DFT results

Crystal & Case & Method & Remark & Result \\
\hline
free-standing HfO2 slab (parent phase: tetragonal P42/nmc, orientation: (110), cation layers: 6) & 1 adsorbed H2O per face per 26 Å² surface unit cell, indices based on a 3.6 × 3.6 × 5.2 Å unit cell & r²SCAN on r²SCAN+rVV10 geometries & the same calculation in r2SCAN+rVV10 missed its lab check; it may have no barrier to the lower form; only metastable & surface energy per unit area (mean of both faces, relative to the crystal and free H2O at 0 K) 0.78 J m⁻² \\
unsupported (111) nanosheet comprising 8 cationic layers of c-ZrO2 (Fm-3m) & clean slab with symmetry constraints & one-shot HSE06 on r²SCAN+rVV10 orbitals and geometries & not checked against measurements; keeps its phase only while its symmetry is held & surface energy per unit area (mean of both faces) 0.96 J m⁻²; energy difference E − Em (m: bulk monoclinic P21/c phase) 341.6 meV per cation \\
free-standing Hf0.5Zr0.5O2 slab (parent phase: polar orthorhombic Pca21, orientation: (011), cation layers: 8) & polar axis c, Hf and Zr in alternate planes, at +3% biaxial strain, with 1 × (OH⁻ added on the positive face and H⁺ added on the negative face) per 40 Å² cell & LDA on r²SCAN+rVV10 geometries & not checked against measurements & surface energy per unit area (mean of both faces, relative to the equally strained crystal and free H2O at 0 K) 1.26 J m⁻²; energy relative to the bulk monoclinic (P21/c) phase without strain and free H2O at 0 K 538.8 meV per cation; energy of the equally strained parent crystal relative to the unstrained bulk monoclinic (P21/c) phase 147.6 meV per cation \\
unsupported (11-20) nanosheet of 10 cation layers taken from the wurtzite polymorph of GaN (P6_3mc) & relaxed in-plane lattice parameters, as-cut surface areas, clean surfaces & r²SCAN+rVV10 & not checked against measurements & surface energy per unit area (mean of both faces) 2.19 J m⁻²; ΔE vs. bulk WZ (P63mc) 391.5 meV per cation; unsigned vacuum potential jump ΔV_vac between opposite faces 0.00 eV \\
free-standing TiO2(101) thin film (rutile, P42/mnm, 5 cation layers) & no adsorbates & r²SCAN on r²SCAN+rVV10 geometries & not checked against measurements & surface energy per unit area (mean of both faces) 1.29 J m⁻²; unsigned vacuum potential jump ΔV_vac between opposite faces 0.01 eV \\